Calculations on monoclinic Li4AgCl5 in C2/m with r2SCAN+rVV10 yield a magnetic moment of 0.00 μB per atom.
With r2SCAN, we obtain for tetragonal Mg3CuHg5 in I4mm a mean atomic volume of 19.9 Å³/atom.
Calculations on MgGaBr3 in R-3 with vdW-DF3-opt2 yield a crystal density of 3.77 g/cm^3 and an energy above the lowest-energy combination of other phases of 43 meV per atom.
With PBEsol, we obtain for rhombohedral RhCuH2 in R-3m a logarithmic average phonon frequency ω_log of 30.5 meV, a London penetration depth λL in the clean limit of 42 nm, a ξ0 (clean limit) of 278 nm, a relative spread of the superconducting gap Δk across the Fermi surface of 84 % and a λ⟨ω²⟩ of 1875 meV².
Calculations on hexagonal LuIr3Si2 in P6/mmm with r2SCAN yield a mean atomic volume of 15.9 Å³/atom.
With r2SCAN+rVV10, we obtain for rhombohedral Ba3PbO4 in R3m a mean atomic volume of 20.3 Å³/atom.
With r2SCAN, we obtain for SrLuPd in P-62m a hyperbolic window width ΔE of 0.00 eV, a chroma C* of 13, a CIE L* of 77, an a* of 0.00, a CIELAB yellow-blue coordinate b* of 13 and a smallest principal plasma frequency ħω_p of 2.09 eV.
Calculations on CsRbF2 in Fm-3m with r2SCAN yield a mean atomic volume of 21.7 Å³/atom.
With a learned potential, on a structure that the potential relaxed and DFT didn't, we obtain for trigonal NbBe2B2 in P-3m1 a MLIP-relaxed volume (no DFT relaxation) of 9.66 Å³/atom, a MLIP formation energy (MLIP-relaxed structure, no DFT relaxation) of -0.198 eV/atom and a MLIP energy above competing phases (MLIP-relaxed structure, no DFT relaxation) of 274 meV per atom.
With r2SCAN+rVV10, we obtain for trigonal strontium hexaborate in P3_1 a crystal density of 2.58 g/cm^3, an energy above the lowest-energy combination of other phases of 141 meV per atom and an energy of cohesion of 6.67 eV/atom.
With HSE06, we obtain for orthorhombic CuSiAsS in Pca2_1 a calculated direct band gap of 2.14 eV.
With PBEsol, we obtain for tetragonal Ba2Ru2AuB2 in I4/mmm an intrinsic resistivity at 300 K of 87.9 uOhm cm.
Calculations on tetragonal BaMgTl3 in I-4m2 (wavelength: 250, thickness: 10) with PBEsol yield a smallest principal plasma frequency ħω_p of 3.31 eV, an intermediate-to-maximum principal plasma frequency ratio of 1, a reflectivity at 250 nm of 62 %, a plasmonic figure of merit −ε′/ε″ at 250 nm of 1.18, a CIE L* of 82 and an a* of 0.00.
With DD-RSH-CAM with spin-orbit coupling, we obtain for tetragonal NaSr2SbO in P4/mmm a calculated bandgap difference (lowest direct − fundamental, DD-RSH-CAM) of 0.00 eV.
Calculations on monoclinic K2SiTe3 in P2_1/m with r2SCAN+rVV10 yield a crystal density of 3.78 g/cm^3, an energy above the lowest-energy combination of other phases of 119 meV per atom, an energy of cohesion of 3.03 eV/atom and a total density of states (TDOS) at EF of 0.14 per eV per atom.
With HSE06, we obtain for cubic Cs2KCoH6 in Fm-3m a calculated direct band gap of 4.21 eV.